DFT results

When the band of the rock of CH3 bonded to C (mixed with the N-C stretch of CH2 bonded to C and N; C-C stretch of CH3 bonded to C; the 2nd highest in wavenumber of 3 such; one mode per cell) at the reacting site before the step O-H* + O-Hf(NEtMe)3* → (O)2Hf(NEtMe)2* + HNEtMe (earlier: Hf(NEtMe)4 binds at O-H and loses NEtMe as HNEtMe) on amorphous SiO2 with 4.1 OH per nm² (1.5 nm² cell) is calculated with r2SCAN+rVV10 (remark: one small patch, and a learned potential made the glass), the contrib. of named motion to band is 20 %. When the reaction Rh(cyclo[CH2CHCHCHCHCH])(MeCp)* → Rh(MeCp)* + cyclo[CH2CHCHCHCHCH]* on Rh(100) is calculated with harmonic transition-state theory on optB88-vdW//rev-vdW-DF2 (remark: the same calculation in rev-vdW-DF2 missed its lab check on barriers; a bond is so stretched that an adsorbate may be little more than its pieces; the barrier may be too low, as DFT didn't follow the whole path), the decadic logarithm of the forward rate coefficient in s⁻¹ at 200 °C is 8.5, the decadic logarithm of the forward rate coefficient in s⁻¹ at 300 °C is 9.2 and the decadic logarithm of the forward rate coefficient in s⁻¹ at 400 °C is 9.7. We ran r2SCAN molecular dynamics on the recoil ejection of HfCl from the surface of reconstructed, initially unterminated m-HfO<sub>2</sub>(001) with 2 Cl substituting for each O (2.8 per nm²) (Hf at z<sub>top</sub> − 3.39 Å (z<sub>top</sub> = highest atom), HfCl kicked as one unit along the outward normal with its shared ligands, bonded to the surface via 4 Hf-O, 1 Hf-Cl and 1 Cl-Hf, A = 1.06 nm², T = 0 K) (remark: not checked against measurements; may be off, as the trajectory didn't conserve energy well) and found that its est. post-escape outward K.E. of HfCl<sub>2</sub>O (recoil energy 17.78 eV) is 2.29 eV. We ran RPBE on Ni substituting for Sc at the Σ5 (310)[001] symmetric tilt grain boundary in L1_2-Al<sub>3</sub>Sc (1 solute atom per 1.06 nm²) (remark: not checked against measurements) and found that its Rice-Wang ΔW<sub>sep</sub> per solute, most favorable free-surface site on either side of the fracture (< 0 embrittling) is -0.24 eV. When TiTaN2 (I41/amd) is calculated with r2SCAN, the lattice constant a is 4.325 angstrom and the c lattice constant is 8.662 angstrom. When Nd-substituted polar orthorhombic ZrO<sub>2</sub> with Nd on 6.25% of cation sites and 1.56% of the O sites vacant to compensate it ((001) film, biaxial strain ε = 0%, one quasi-random cation arrangement in a Zr<sub>30</sub>Nd<sub>2</sub>O<sub>63</sub> cell) is calculated with r2SCAN+rVV10, the effective CN of Nd is 6.5, the mean bond length at Nd sites is 2.351 angstrom, the effective CN of Zr is 6.6, the mean bond length at Zr sites is 2.144 angstrom, the effective CN of O is 3.3 and the mean bond length at O sites is 2.149 angstrom. When the band of the C-C stretch of CH bonded to two C, Pt and Ru (mixed with the bend of CH bonded to two C, Pt and Ru; C-C stretch of C bonded to three C and Pt; the higher in wavenumber of 2 such; one mode per cell) at the reacting site after the step Pt(MeCp)Me3 → C9H15Pt* + H* (Pt(MeCp)Me3 dissociates at a C-H bond of the ring's methyl) on pristine Ru(0001) slab (1.0 nm² per periodic cell) is calculated with PBEsol (remark: not checked against measurements; the product may have lower forms), the IR band intensity per simulation cell (electric field along the surface normal) is 0.0 km/mol. When Be_i in amorphous Ru<sub>50</sub>Ti<sub>50</sub> (seeded in the largest open-volume sites and relaxed, site-averaged) is calculated with RPBE on r2SCAN geometries (remark: the same calculation in r2SCAN missed its lab check; a learned potential made the glass; the glass settled further at some sites; single hops understate the barrier to diffusion), the lowest barrier for a single hop is 0.77 eV. When S in the Σ11 (113) symmetric grain boundary with a [1-10] tilt axis in bcc Mo (interstitial solute, areal density 3.04 nm⁻²) is calculated with LAK + Landauer transport (remark: the same calculation in r2SCAN missed its lab check on pure metals' clean boundaries; the solute changed the boundary's structure; may not be converged), the solute contribution to the specific grain boundary resistance is 0.37 fΩ m², the ASR (area-specific resistance) is 1.28 fΩ m², the mean probability of electron backscattering at the interface is 60.1 % and the area-normalized Landauer conductance is 0.4694 ×10¹⁵ S/m². When the H<sub>i</sub>–W<sub>Hf</sub> center in ordered Hf<sub>0.5</sub>Zr<sub>0.5</sub>O<sub>2</sub> (Pc) (total spin moment of 2 μB in the +1 charge state and 1 μB in the 0 charge state, with a metastable structure in the 0 charge state) is calculated with HISS (remark: the host also self-traps holes; such values missed their lab check), the vertical emission energy for radiative capture of a hole by the defect in charge state 0 is 4.31 eV. When the bimolecular gas-phase abstraction step O + Si(OCH<sub>3</sub>)<sub>4</sub> → Si(OCH<sub>2</sub>)(OCH<sub>3</sub>)<sub>3</sub> + OH is calculated with PBE0-D3(BJ)//ωB97X-D3(BJ), the enthalpy change from reactants to products at 298 K is -32.4 kJ mol⁻¹.